[PBE0-D3(BJ) on r2SCAN+rVV10 geometries] Si36F8O68 model of FSG (SiOF) containing 7 atom % F, reaction Si-F + HBr → Si-Br + HF of one molecule with one Si-F bond, cleavage of one typical 1.57 Å bond between the attacked Si (bonded to 1 F, 3 O) and F (bonded to 1 Si) (remark: the glass is a bond-switching model): computed band gap Eg at Γ of the pristine host (no molecule present) = 8.45 eV, computed supercell band gap at Γ with the unreacted molecule nearby = 7.14 eV, computed Γ-point band gap of the cell at the transition state = 7.42 eV, computed zone-center band gap of the reacted supercell = 7.42 eV
[PBE0-D3(BJ) on r2SCAN+rVV10 geometries] non-crystalline silicon oxycarbide containing 9 atom % C but no H (simulation cell Si42C10O64), reaction Si-C + H2O → Si-OH + H-C of one molecule with one Si-C bond, one representative site: d(Si–C) = 1.89 Å, attacked Si neighbors 3 O + 1 C, leaving C neighbors 4 Si, ∠Si–C–Si = 107°, 114°, 117° from this bond (remark: the glass is a bond-switching model): computed band gap Eg at Γ of the pristine host (no molecule present) = 7.16 eV, computed supercell band gap at Γ with the unreacted molecule nearby = 7.17 eV, computed Γ-point band gap of the cell at the transition state = 7.22 eV, computed zone-center band gap of the reacted supercell = 7.25 eV
[PBE0-D3(BJ) on r2SCAN+rVV10 geometries] amorphous ZrSiO4, reaction Zr-O + H2O → Zr-OH + H-O of one molecule with one Zr-O bond, at one 2.09 Å bond picked for a low transition state, with the attacked Zr bonded to 5 O, and the leaving O to 3 Zr at angles of 98° and 149° to the bond (remark: a learned potential made the glass; the attacked bond doesn't fully break): computed Γ-point band gap of the cell at the transition state = 6.22 eV, computed zone-center band gap of the reacted supercell = 6.26 eV
[PBE0-D3(BJ) on r2SCAN+rVV10 geometries] BPSG with an atomic ratio B:P:Si = 3:2:14 (modeled as Si28B6P4O75), reaction P=O + HF → P(F)-OH of one molecule with one P=O bond, one reaction site chosen for a low transition state: 1.45 Å double bond, attacked P 4-fold coordinated by O, doubly bonded O coordinated to 1 P (remark: the glass is a bond-switching model): computed band gap Eg at Γ of the pristine host (no molecule present) = 7.81 eV, computed supercell band gap at Γ with the unreacted molecule nearby = 7.81 eV, computed zone-center band gap of the reacted supercell = 7.75 eV
[PBE0-D3(BJ) on r2SCAN+rVV10 geometries] hydrogenated amorphous SiCN with 39 atomic percent hydrogen (simulated as Si36N22C28H54), reaction Si-H + NH3 → Si-NH2 + H2 of one molecule with one Si-H bond, local environment of one 1.49 Å bond selected for an energetically low transition state: target Si linked to 1 H, 1 N and 2 C, outgoing H to 1 Si (remark: the glass is a bond-switching model): computed band gap Eg at Γ of the pristine host (no molecule present) = 5.67 eV, computed supercell band gap at Γ with the unreacted molecule nearby = 5.69 eV, computed zone-center band gap of the reacted supercell = 5.68 eV
[PBE0-D3(BJ) on r2SCAN+rVV10 geometries] Hf2Si2O5N2 in non-crystalline form, reaction Hf-O + HF → Hf-F + H-O of one molecule with one Hf-O bond, one 2.04 Å Hf-O bond singled out for a low TS, attacked Hf center bearing 2 N and 3 O, outgoing O attached to 3 Hf with its other bonds 100° and 143° from the one that breaks (remark: a learned potential made the glass; the attacked bond doesn't fully break): computed Γ-point band gap of the cell at the transition state = 4.82 eV, computed zone-center band gap of the reacted supercell = 4.74 eV
[PBE0-D3(BJ) on r2SCAN+rVV10 geometries] amorphous La2Si2O7, reaction Si-O + H2O → Si-OH + H-O of one molecule with one Si-O bond, at one 1.59 Å bond picked for a low transition state, with the attacked Si bonded to 4 O, and the leaving O to 1 Si and 2 La at angles of 105° and 141° to the bond (remark: a learned potential made the glass; the attacked bond doesn't fully break; a higher saddle may lie on the way): computed Γ-point band gap of the cell at the transition state = 6.88 eV
[PBE0-D3(BJ) on r2SCAN+rVV10 geometries] amorphous Si44O66 cell representing SiOₓ at x = 1.5, reaction Si-Si + HF → Si-F + H-Si of one molecule with one Si-Si bond, at one 2.37 Å bond picked for a low product, with the attacked Si bonded to 3 O and 1 Si, and the leaving Si to 2 O and 2 Si at angles of 99°, 109° and 117° to the bond (remark: the glass is a bond-switching model): computed band gap Eg at Γ of the pristine host (no molecule present) = 5.01 eV, computed supercell band gap at Γ with the unreacted molecule nearby = 4.96 eV, computed Γ-point band gap of the cell at the transition state = 4.98 eV, computed zone-center band gap of the reacted supercell = 5.00 eV
[PBE0-D3(BJ) on r2SCAN+rVV10 geometries] MgSiO3 in non-crystalline form, reaction Si-O + NH3 → Si-NH2 + H-O of one molecule with one Si-O bond, at a representative 1.61 Å Si–O bond, attacked Si coordinated by 4 O, leaving O by 1 Si and 3 Mg at 82°, 99° and 113° to the bond (remark: a learned potential made the glass): computed band gap Eg at Γ of the pristine host (no molecule present) = 6.20 eV, computed supercell band gap at Γ with the unreacted molecule nearby = 6.22 eV
[PBE0-D3(BJ) on r2SCAN+rVV10 geometries] a-SiBCN containing 8 at.% H (Si28B24N54C8H10 cell), reaction B-N + NH3 → B-NH2 + H-N of one molecule with one B-N bond, attack on B with 2 N and 1 C neighbours at one 1.48 Å bond chosen for a low-lying transition state, the departing N having 2 B and 1 Si neighbours at 102° and 112° to the bond (remark: the glass is a bond-switching model; this glass's gap and easiest reactions may be those of defects; the molecule falls apart with next to no barrier): computed zone-center band gap of the reacted supercell = 4.36 eV
[r2SCAN+rVV10] amorphous SiOCN with 11% H (modelled as Si40O40N18C10H14), reaction Si-N + HF → Si-F + H-N of one molecule with one Si-N bond, at one 1.72 Å bond picked as typical, with the attacked Si bonded to 2 O and 2 N, and the leaving N to 3 Si at angles of 118° and 118° to the bond (remark: the glass is a bond-switching model; the highest of 2 saddles; the attacked bond doesn't fully break): computed Γ-point band gap of the cell at the transition state = 4.51 eV
[PBE0-D3(BJ) on r2SCAN+rVV10 geometries] Si4O5N2 in non-crystalline form, reaction Si-O + HF → Si-F + H-O of one molecule with one Si-O bond, one site selected for low final-state energy, d(Si–O) = 1.65 Å, ∠Si–O–Si = 91°, attacked Si with 2 O and 2 N neighbors, leaving O with 2 Si (remark: a learned potential made the glass): computed band gap Eg at Γ of the pristine host (no molecule present) = 6.07 eV, computed supercell band gap at Γ with the unreacted molecule nearby = 6.20 eV
[PBE0-D3(BJ) on r2SCAN+rVV10 geometries] Zr2Al2O7 in non-crystalline form, reaction Al-O + NH3 → Al-NH2 + H-O of one molecule with one Al-O bond, single reaction site chosen for low E_product, 1.79 Å bond, first shell of attacked Al: 4 O, of leaving O: 2 Al and 1 Zr, θ at O = 112° and 135° relative to the bond (remark: a learned potential made the glass): computed band gap Eg at Γ of the pristine host (no molecule present) = 6.10 eV, computed supercell band gap at Γ with the unreacted molecule nearby = 6.04 eV
[PBE0-D3(BJ) on r2SCAN+rVV10 geometries] Si30C10O55H30 model of organosilicate glass (SiCOH) with a methyl-to-silicon ratio of 1:3, reaction Si-O + HF → Si-F + H-O of one molecule with one Si-O bond, for one 1.64 Å Si–O bond selected for low transition-state energy, attacked Si coordinated by 3 O and 1 C, leaving O by 2 Si, Si–O–Si angle 124° (remark: the glass is a bond-switching model): computed band gap Eg at Γ of the pristine host (no molecule present) = 8.00 eV, computed supercell band gap at Γ with the unreacted molecule nearby = 8.05 eV, computed Γ-point band gap of the cell at the transition state = 7.99 eV, computed zone-center band gap of the reacted supercell = 8.14 eV
[PBE0-D3(BJ) on r2SCAN+rVV10 geometries] HfAl2O5 in non-crystalline form, reaction Hf-O + HF → Hf-F + H-O of one molecule with one Hf-O bond, bond selected as typical, Hf–O distance 2.29 Å, first shell of 7 O for the attacked Hf and 3 Hf for the leaving O, Hf–O–Hf angles involving the bond 94°, 103° (remark: a learned potential made the glass; the molecule falls apart with no barrier): computed zone-center band gap of the reacted supercell = 6.51 eV
[PBE0-D3(BJ) on r2SCAN+rVV10 geometries] TiO2 in non-crystalline form, reaction Ti-O + H2 → Ti-H + H-O of one molecule with one Ti-O bond, at one representative 2.22 Å Ti–O bond, attacked Ti coordinated by 6 O, leaving O by 4 Ti at 101°, 109° and 141° to that bond (remark: a learned potential made the glass; reducing the cations instead may be far more favourable): computed Γ-point band gap of the cell at the transition state = 4.75 eV, computed zone-center band gap of the reacted supercell = 4.74 eV
[PBE0-D3(BJ) on r2SCAN+rVV10 geometries] normal-density amorphous SiO2 generated by bond switching, reaction Si-O + NH3 → Si-NH2 + H-O of one molecule with one Si-O bond, scission of a representative 1.61 Å bond, with 4 O around the attacked silicon and 2 Si subtending 132° at the leaving oxygen (remark: the glass is a bond-switching model): computed band gap Eg at Γ of the pristine host (no molecule present) = 8.31 eV, computed supercell band gap at Γ with the unreacted molecule nearby = 6.60 eV
[PBE0-D3(BJ) on r2SCAN+rVV10 geometries] Si-rich hydrogenated amorphous silicon nitride (a-SiN:H, 13 at.% H, Si52N56H16 supercell), reaction Si-N + NH3 → Si-NH2 + H-N of one molecule with one Si-N bond, at one 1.83 Å bond picked for a low product, with the attacked Si bonded to 3 N and 1 Si, and the leaving N to 3 Si at angles of 114° and 125° to the bond (remark: the glass is a bond-switching model): computed band gap Eg at Γ of the pristine host (no molecule present) = 4.09 eV, computed supercell band gap at Γ with the unreacted molecule nearby = 3.98 eV, computed Γ-point band gap of the cell at the transition state = 4.03 eV, computed zone-center band gap of the reacted supercell = 4.05 eV
[PBE0-D3(BJ) on r2SCAN+rVV10 geometries] Si2N2O in non-crystalline form, reaction Si-N + HF → Si-F + H-N of one molecule with one Si-N bond, one 1.73 Å Si-N bond singled out for a low TS, attacked Si center bearing 3 O and 1 N, outgoing N attached to 3 Si with its other bonds 116° and 123° from the one that breaks (remark: a learned potential made the glass; the highest of 2 saddles; the attacked bond doesn't fully break): computed Γ-point band gap of the cell at the transition state = 5.38 eV
[PBE0-D3(BJ) on r2SCAN+rVV10 geometries] HfSiO4 in non-crystalline form, reaction Hf-O + H2O → Hf-OH + H-O of one molecule with one Hf-O bond, for one 2.1 Å Hf–O bond chosen for its low-energy transition state, attacked Hf coordinated by 5 O, leaving O by 3 Hf, Hf–O–Hf angles 97° and 108° to that bond (remark: a learned potential made the glass; the attacked bond doesn't fully break): computed Γ-point band gap of the cell at the transition state = 6.72 eV, computed zone-center band gap of the reacted supercell = 6.69 eV
[r2SCAN+rVV10] amorphous In2O3, reaction In-O + HF → In-F + H-O of one molecule with one In-O bond, at one 2.3 Å bond picked as typical, with the attacked In bonded to 7 O, and the leaving O to 4 In at angles of 99°, 107° and 121° to the bond (remark: a learned potential made the glass; the molecule falls apart with no barrier): computed zone-center band gap of the reacted supercell = 1.27 eV
[PBE0-D3(BJ) on r2SCAN+rVV10 geometries] organosilicate glass (SiCOH) with one methyl group to each Si (modelled as Si22C22O33H66), reaction Si-O + NH3 → Si-NH2 + H-O of one molecule with one Si-O bond, at one 1.65 Å bond picked for a low transition state and for a low product, with the attacked Si bonded to 3 O and 1 C, and the leaving O to 2 Si at an angle of 128° to the bond (remark: the glass is a bond-switching model): computed band gap Eg at Γ of the pristine host (no molecule present) = 7.60 eV, computed supercell band gap at Γ with the unreacted molecule nearby = 7.08 eV, computed Γ-point band gap of the cell at the transition state = 7.00 eV, computed zone-center band gap of the reacted supercell = 7.50 eV
[r2SCAN+rVV10] organosilicate glass (SiCOH) with two methyl groups to three Si (modelled as Si27C18O45H54), reaction Si-O + H2 → Si-H + H-O of one molecule with one Si-O bond, at one 1.64 Å bond picked for a low transition state, with the attacked Si bonded to 3 O and 1 C, and the leaving O to 2 Si at an angle of 127° to the bond (remark: the glass is a bond-switching model): computed band gap Eg at Γ of the pristine host (no molecule present) = 6.12 eV, computed supercell band gap at Γ with the unreacted molecule nearby = 6.17 eV, computed Γ-point band gap of the cell at the transition state = 5.45 eV, computed zone-center band gap of the reacted supercell = 6.08 eV
[r2SCAN+rVV10] organosilicate glass (SiCOH) with CH2 as a quarter of its bridges (modelled as Si32C16O48H32), reaction Si-C + NH3 → Si-NH2 + H-C of one molecule with one Si-C bond, at one 1.84 Å bond picked for a low product, with the attacked Si bonded to 3 O and 1 C, and the leaving C to 2 H and 2 Si at angles of 106°, 111° and 117° to the bond (remark: the glass is a bond-switching model): computed band gap Eg at Γ of the pristine host (no molecule present) = 5.43 eV, computed supercell band gap at Γ with the unreacted molecule nearby = 4.95 eV, computed Γ-point band gap of the cell at the transition state = 3.34 eV, computed zone-center band gap of the reacted supercell = 5.20 eV
[r2SCAN+rVV10] Al2SiO5 in non-crystalline form, reaction Si-O + H2O → Si-OH + H-O of one molecule with one Si-O bond, at a 1.66 Å scissile bond chosen as representative, where the attacked silicon has 4 O ligands and the leaving oxygen binds 1 Si and 2 Al at 106° and 116° to the bond (remark: a learned potential made the glass): computed band gap Eg at Γ of the pristine host (no molecule present) = 4.53 eV, computed supercell band gap at Γ with the unreacted molecule nearby = 4.57 eV
[PBE0-D3(BJ) on r2SCAN+rVV10 geometries] P-doped silica glass (PSG, atomic P/Si = 1/8, Si32P4O74 supercell), reaction P=O + NH3 → P(NH2)-OH of one molecule with one P=O bond, at one 1.45 Å bond picked for a low transition state and for a low product, with the attacked P bonded to 4 O, and the double bond's O to 1 P (remark: the glass is a bond-switching model): computed band gap Eg at Γ of the pristine host (no molecule present) = 7.79 eV, computed supercell band gap at Γ with the unreacted molecule nearby = 7.24 eV, computed Γ-point band gap of the cell at the transition state = 7.11 eV, computed zone-center band gap of the reacted supercell = 7.45 eV
[PBE0-D3(BJ) on r2SCAN+rVV10 geometries] amorphous Si3N4, reaction Si-N + HF → Si-F + H-N of one molecule with one Si-N bond, at one 1.75 Å bond picked as typical, with the attacked Si bonded to 4 N, and the leaving N to 3 Si at angles of 113° and 123° to the bond (remark: a learned potential made the glass): computed band gap Eg at Γ of the pristine host (no molecule present) = 5.17 eV
[PBE0-D3(BJ) on r2SCAN+rVV10 geometries] Al2O3 in non-crystalline form, reaction Al-O + H2 → Al-H + H-O of one molecule with one Al-O bond, bond selected as typical, Al–O distance 1.79 Å, first shell of 5 O for the attacked Al and 3 Al for the leaving O, Al–O–Al angles involving the bond 121°, 129° (remark: a learned potential made the glass): computed band gap Eg at Γ of the pristine host (no molecule present) = 6.29 eV, computed supercell band gap at Γ with the unreacted molecule nearby = 6.40 eV
[PBE0-D3(BJ) on r2SCAN+rVV10 geometries] HfO2 in non-crystalline form, reaction Hf-O + HBr → Hf-Br + H-O of one molecule with one Hf-O bond, at one representative 2.26 Å Hf–O bond, attacked Hf coordinated by 7 O, leaving O by 4 Hf at 103°, 114° and 137° to that bond (remark: a learned potential made the glass): computed band gap Eg at Γ of the pristine host (no molecule present) = 6.11 eV
[PBE0-D3(BJ) on r2SCAN+rVV10 geometries] hydrogenated amorphous silicon nitride (SiN:H) with 20% H (modelled as Si44N62H26), reaction Si-H + H2S → Si-SH + H2 of one molecule with one Si-H bond, at one 1.48 Å bond picked for a low product, with the attacked Si bonded to 1 H and 3 N, and the leaving H to 1 Si (remark: the glass is a bond-switching model): computed band gap Eg at Γ of the pristine host (no molecule present) = 5.20 eV, computed supercell band gap at Γ with the unreacted molecule nearby = 5.19 eV, computed Γ-point band gap of the cell at the transition state = 4.89 eV, computed zone-center band gap of the reacted supercell = 5.16 eV
[PBE0-D3(BJ) on r2SCAN+rVV10 geometries] CaMgSi2O6 in non-crystalline form, reaction Mg-O + H2O → Mg-OH + H-O of one molecule with one Mg-O bond, at one 2.02 Å bond picked for a low transition state and for a low product, with the attacked Mg bonded to 5 O, and the leaving O to 1 Si, 1 Mg and 1 Ca at angles of 88° and 118° to the bond (remark: a learned potential made the glass; the attacked bond doesn't fully break): computed Γ-point band gap of the cell at the transition state = 6.60 eV, computed zone-center band gap of the reacted supercell = 6.60 eV
[PBE0-D3(BJ) on r2SCAN+rVV10 geometries] amorphous Y2Si2O7, reaction Y-O + H2O → Y-OH + H-O of one molecule with one Y-O bond, at one 2.39 Å bond picked for a low transition state, with the attacked Y bonded to 8 O, and the leaving O to 1 Si and 2 Y at angles of 92° and 112° to the bond (remark: a learned potential made the glass; the molecule falls apart with no barrier): computed zone-center band gap of the reacted supercell = 6.67 eV